the reaction Ta(CH3O)4(NH)* → Ta(CH3O)3(NH)* + CH3O* on N-terminated ε-TaN(10-11) / harmonic transition-state theory on RPBE//rev-vdW-DF2 (remark: the barrier may be too low, as DFT didn't follow the whole path) / decadic logarithm of the forward rate coefficient in s⁻¹ at 200 °C 13.0 / decadic logarithm of the forward rate coefficient in s⁻¹ at 300 °C 13.1 / decadic logarithm of the forward rate coefficient in s⁻¹ at 400 °C 13.1 / common logarithm of the rate constant of the back reaction in s⁻¹ per site, at 300 °C and unit coverages 1.2
zinc-blende InAs (space group F-43m), interstitial Ni / DD-RSH-CAM (remark: a lower state may be missing; this method missed its lab check on levels) / no-phonon line energy for hole trapping by the defect in charge state +1 0.33 eV / relaxation energy E_rel (hole capture, initial charge +1) 0.25 eV / mean phonon energy Eph for capture of a hole by the +1 charge state 20 meV / lower limit on the Huang–Rhys factor for hole capture by a center of charge +1 12.5 / crossing-point barrier for nonradiative multiphonon hole capture by the center in charge state +1 0.01 eV
Sn in place of one N atom 4.3 Å below the TiN(100) surface / rev-vdW-DF2 / h_Sn above the clean-surface top atomic plane -4.20 Å / displacement Δr of Sn from its nominal lattice site 0.10 Å / nearest Sn–Ti separation 2.37 Å / Bader charge of the tin atom -0.62 e / maximum host-atom displacement Δr_max 0.43 Å
reaction Ni(CH2CHCH2)(Cp)* → Ni(CH2CCH2)(Cp)* + H* on Si-terminated NiSi2(111) precovered with 7.8 Cl per nm², surface cell area 1.15 nm² / RPBE//rev-vdW-DF2 (remark: the surface itself rearranges; the layer rearranges into a higher form than its reference, and a lower one may exist; it binds differently on the clean surface; the clean surface's value is doubtful) / ΔEa,app (covered − clean), with gas-phase reference states 3.69 eV
TiAlN2 (space group I41/amd), I migration by the interstitial mechanism, at rest I takes a site of N and pushes that atom out, at the highest saddle for diffusion within the (001) plane, I next to 4 N and 3 Al and 4 Ti, host N displaced off the lattice sites / r²SCAN / net Bader charge of iodine -0.55 e / V_Bader(I) 19.2 Å3
amorphous Ga-Zn-O with Ga:Zn = 2:1, O atom (bonded to 2 Ga and 1 Zn; 3.90 Å from the defect) at interstitial H (charge -1; as a hydroxyl; nearest metals Ga at 2.4 Å, Ga at 2.4 Å, Ga at 2.6 Å, Ga at 2.9 Å and Ga at 3.0 Å) / r²SCAN (remark: such values missed their lab check; a learned potential made the glass; metals trap two of the electrons; includes a lasting rearrangement of the glass) / electric quadrupole coupling constant C_Q of the O-17 nucleus 5.74 MHz / quadrupolar asymmetry parameter ηQ 0.28
hydroxylated alpha-Al2O3 (0001) surface with 15.3 bridging OH groups per square nanometre, reaction O-H* + Ni(iPr-amd)2 → O-Ni(iPr-amd)* + HiPr-amd (first ligand exchange; iPr-amd = N,N'-diisopropylacetamidinato), 1.37 nm² surface cell / transition-state theory on ωB97M-V//r2SCAN+rVV10 (remark: r2SCAN+rVV10 missed its lab check on barriers; a higher saddle may lie on the way; a spin crossing wasn't calculated; crowded by its periodic images; the products lie above the transition state) / log10 of the surface reaction rate constant in s⁻¹, starting from the adsorbed state, at 100 °C 8.1 / log10 of the surface reaction rate constant in s⁻¹, starting from the adsorbed state, at 200 °C 9.2 / log10 of the surface reaction rate constant in s⁻¹, starting from the adsorbed state, at 300 °C 9.9 / log10 of the surface reaction rate constant in s⁻¹, starting from the adsorbed state, at 400 °C 10.4
a bilayer of GaSe-type GaInS2 (S-In-Ga-S from the bottom) on SnSe2 in AbC BccB stacking, sites lettered from the bottom, anions in capitals, strained to a common lattice / optB86b-vdW (remark: not checked against measurements) / valence-band maximum (VBM) vs. vacuum above the slab -5.692 eV / EC − E_vac,top -5.078 eV
decomposition of surface-bound N2O to surface-bound N2 and O on Mo(110) with 8.9 coadsorbed Cl atoms per nm², surface cell area 1.12 nm² / rev-vdW-DF2 (remark: not checked against measurements; the layer rearranges into a higher form than its reference, and a lower one may exist; an adsorbed state may be short-lived) / reaction energy E_rxn, non-interacting separate adsorbates -2.74 eV
AlSb (F-43m) with C on 1.56% of the Al sites (2.7×10²⁰ cm⁻³), periodic array of neutral dopants, at the undoped r2SCAN+rVV10 lattice, no spin-orbit coupling / LAK on r2SCAN geometries (remark: not checked against measurements) / calculated Eg(doped) − Eg(undoped), taken between host-like band edges -0.011 eV
monoclinic HfO2(001) after fluorination, with 7.6 F atoms/nm² in bridge sites, F atom (bonded to Hf of the surface) of reacted hexafluorobutadiene (split into C4F5 (on Hf and O) and F (on Hf)), surface concentration Γ = 0.95 nm⁻² / r2SCAN ΔSCF on r2SCAN+rVV10 geometries (remark: its lab check passed, but had no case like this; one of several forms of this termination; the surface is metastable, as it has a lower form; other products may be lower) / F 1s core-level binding energy (CLBE, from the surface's pre-adsorption vacuum level, aligned to one measured peak) 689.78 eV
gaseous Nb((CH3)3CN)(N(CH3)2)2(OOH) / ωB97X-D3(BJ) / μ_tot 2.11 D
Si(100)-(2×1), with one OH and one H on each dimer, and every OH on the same side of the row, reaction O-H* + O-Zr(C5H5)(NMe2)2* → (O)2Zr(C5H5)(NMe2)* + HNMe2 (later ligand exchange; following O-H* + ZrCp(NMe2)3 → O-Zr(C5H5)(NMe2)2* + HNMe2; the grafted Zr is bonded to one O of the surface), 1.18 nm² cell / r2SCAN+rVV10 / saddle-point distance R(H···N) of the bond formed in the reaction 1.08 Å / saddle-point distance R(Zr···O) of the bond formed in the reaction 3.04 Å / TS bond length of the scissile O-H bond 1.50 Å / TS bond length of the scissile Zr-N bond 2.31 Å
tetragonal α-cristobalite SiO2(101) with 4.9 singly hydroxylated Si per nm², one impact of a neutral 25 eV Ar atom, incident along the normal, aimed at a point 0.1 Å from the highest Si atom, on a line that passes 0.87 Å from O at the top and 1.68 Å from H 0.1 Å above the top, slab at 0 K, depths below the host's highest atom, negative above it / r2SCAN molecular dynamics (remark: one trajectory, not a mean) / projectile depth d(t = 1.2 fs) -3.19 Å / projectile depth d(t = 7.1 fs) -2.54 Å / projectile depth d(t = 13 fs) -1.90 Å / projectile depth d(t = 20.4 fs) -1.18 Å / projectile depth d(t = 28.4 fs) -0.60 Å / projectile depth d(t = 39.4 fs) -0.05 Å
vacancy-compensated La-doped Pca2₁ Hf0.75Zr0.25O2, La on 6.25% of cation sites and vacancies on 1.56% of O sites, no applied stress, Hf23Zr7La2O63 quasirandom supercell (one configuration), homogeneous reversal via polar-spacer layer interchange / r2SCAN+rVV10 (remark: not checked against measurements) / transition-state energy for polarization switching, relative to the initial polar state 63.4 meV per formula unit / relative energy of the reversed state (initial state = 0, dopants not redistributed) 31.7 meV per formula unit / spontaneous polarization Ps (half the switched charge along c) 46.5 μC/cm2
interstitial O in amorphous Ga-Zn oxide (Ga:Zn = 1:5), at a site where it rests at charge 0 as a peroxide ion, with O bonded to Ga at 1.93 Å, Zn at 2.03 Å, Zn at 2.18 Å, and O bonded to Zn at 2.07 Å, Ga at 2.25 Å / DD-PBE0 (remark: a learned potential made the glass; not checked against measurements, and a related check on crystals missed; a single hole may be bound too weakly; one site in one model; includes a lasting rearrangement of the glass) / (-/2-) CTL below the CBM 2.00 eV / (-/2-) CTL above the VBM 1.59 eV